Computed values

formula & symmetry & theory & calculated band gap [eV] \\
\hline
Ti6VFe2Pt3N3 & C2/m & DFT-r2SCAN & 0.00 \\